Simulation summary

Task: estimate the LDA (SIESTA, on a learned potential's structure, single-ζ) result for a Σ5 (100) twist grain boundary in Cu with vacancies at both the loose site and the tight site.
Answer: specific resistance 0.2218 fΩ m²

Task: estimate the LDA (SIESTA, on a learned potential's structure, single-ζ) result for the Mo Σ5(310) grain boundary with S at interstitial site 1.
Answer: specific resistance 1.189 fΩ m²

Q: What does LDA (SIESTA, on a learned potential's structure, single-ζ) give for the Ru (10-15) grain boundary with S at interstitial site 2?
A: The specific resistance is 0.777 fΩ m².

Task: estimate the LDA (CP2K, unrelaxed, basis: double-ζ polarised) result for the Ru (20-21) GB with V_Ru (loose site).
Answer: specific resistance 0.7518 fΩ m²

Task: estimate the LDA (SIESTA, on a learned potential's structure, single-ζ) result for a Σ13(510) CSL boundary in Cu containing a substitutional S impurity on the crowded site and a vacancy on the spacious site.
Answer: specific resistance 0.5333 fΩ m²

Q: What does LDA (CP2K, on a learned potential's structure) give for the Cu Σ19(116) GB (2× supercell) with C segregated interstitially to sites 1 and 3 and substitutionally to the large-volume site?
A: The specific resistance is 0.4596 fΩ m².

Q: What does r²SCAN (CP2K, on a learned potential's structure, mesh ang: 28, transmission mesh ang: 130) give for a Σ5(310) grain boundary in Mo with O in hole 1 and C in hole 2 and S for its tight atom?
A: The specific resistance is 1.662 fΩ m².

Q: What does r²SCAN (CP2K, on a learned potential's structure) give for Ru (10-12) GB with C_i (site 2) + O_Ru (tight site)?
A: The specific resistance is 0.6342 fΩ m².